Formula & Symmetry & System & Theory & Calculated bandgap energy [eV] \\
\hline
monoclinic Sb$_2$AsTe & C2/m & - & PBEsol+SOC & 0.0 \\
monoclinic PtZrSe$_3$Te & Pm & +0.75% [001] uniaxial strain & DFT-LDA & 0.0 \\